Calculated properties

According to DFT (PBEsol), Zr4Ti2NbN7 in R-3m, #166 has a heat of formation of -1.8 eV per atom. At the DFT-LDA level, a vanadium dopant on a molybdenum site in Nb3Mo in Fm-3m, #225 (1 in 8) shows a density of states within about 0.4 eV of the Fermi energy of 1.165 states/eV per atom. According to DFT-LDA, Pd3Au (100) in I4/mmm, #139 (9.8 Å film) has a density of states within about 0.2 eV of the Fermi energy of 1.661 states/eV per atom. According to r2SCAN meta-GGA, GeSiC (100) in I41md, #109 (10.0 Å film) has a work function of 4.7 eV. At the r²SCAN0 level, a neutral Se vacancy (next to 3 Co) in Sr2CoZnO2Se2 in Cm (32-atom cell) (remark: doubtful: the cell, or its vacuum, may be too small for this result) shows a computed largest energy gap near the Fermi level of 2.404 eV and a computed HOMO-LUMO gap of 2.404 eV. At the HISS level, NiHfAs2 (100) in P4/nmm, #129 (7.6 Å film) (remark: doubtful: it includes the strain energy of another functional's geometry) shows an E_surf of 1.5 J/m2. At the HISS level, a Va_K^{0} center in KCdFCl2 in P21/m, #11 (30-atom cell) shows a cell spin magnetic moment of 1 μ_B. According to MACE-MPA-0 (machine-learned potential), Mg2ScZn (110) in P4mm, #99 (4.4 Å film) has an E_surf of 0.9 J/m2. According to WC, La2AgCu (110) in P4/mmm, #123 (7.9 Å film) has a computed band gap of 0.0 eV. According to PET-MAD-S 1.6 (machine-learned potential), ScHf4Rh5 in P4/mmm has a lowest zone-centre optic mode frequency (negative when imaginary) of 33.81 cm-1. At the DD-PBE0 level, a Re_Cd center in chalcopyrite CdSnP2 (1 in 10) shows a computed largest energy gap near the Fermi level of 0.395 eV and a maximum site-projected spin moment of 0.032 μ_B. Experimentally, undoped CdSnP2 (chalcopyrite, I-42d) has a band gap of 1.17 eV. At the DFT (PBEsol) level, a Se_Te center (site 2 of 2) in La6GeTe3S2 in C2/m, #12 (1 in 9) shows a substitution energy of -0.7 eV. According to HSE06 hybrid DFT, the (110) surface of Cu2HfSe2Te in C2/m (3.8 Å film) has an ionization potential (IP) of 6.2 eV. At the DFT (PBEsol) level, a Nb_Mo center in tetragonal Sr2FeMoO6 in I4/m, #87 (1 in 4) shows a density of states within about 0.4 eV of the Fermi energy of 0.203 states/eV per atom, a degree of spin polarisation around E_F of -72.68 %, a cell spin magnetic moment of 17 μ_B and a maximum site-projected spin moment of 3.662 μ_B. According to DFT (PBEsol), V3GeO8 in Immm, #71 has a power reflection coefficient at 589 nm of 22.63 %, a real refractive index (589 nm) of 2.795, a k (589 nm) of 0.216, a real refractive index (193 nm) of 2.318 and a k (193 nm) of 1.325. At the HSE06 hybrid DFT level, the (001) surface of Ta2Pd in P4/nmm (9.3 Å film) (remark: doubtful: it includes the strain energy of another functional's geometry) shows an E_surf of 3.5 J/m2. At the BLYP level, a Co_Ir center in Ti2IrSi2 in P4/mbm, #127 (1 in 8) shows a density of states within about 0.4 eV of the Fermi energy of 0.567 states/eV per atom. At the HSE06 hybrid DFT level, Ga2AlBAs4 (11-20) in R3m, #160 (5.8 Å film) shows an average nearest-neighbour interatomic distance of 2.256 Å, a film thickness (nucleus to nucleus) of 4.622 Å and a minimum nearest-neighbour distance of 1.750 Å. At the r²SCAN+SOC level, Au3SnBi2 in Fmmm shows a density of states within about 0.4 eV of the Fermi energy of 0.432 states/eV per atom. At the r2SCAN meta-GGA level, Sn substituting for Ga (9-fold site) in Gd4PdGa12 in Im-3m (1 in 24) shows a density of states within about 0.4 eV of the Fermi energy of 0.283 states/eV per atom and a maximum site-projected spin moment of 6.806 μ_B. According to HSE06 hybrid DFT, a vanadium dopant on a niobium site in NbAs2 in C2/m, #12 (1 in 16) has a computed HOMO-LUMO gap of 0.078 eV. At the EAM (force field) level, WPt5Cu4 in P4/mmm, #123 shows a bulk elastic modulus of 195 GPa. At the r²SCAN+D3(BJ)-ATM level, the (11-20) surface of Ti3InS6 in R-3 (11.6 Å film) shows a work function of 5.2 eV. At the HSE06 hybrid DFT level, TiTcCoSn in F-43m, #216 shows a computed band gap of 0.8 eV.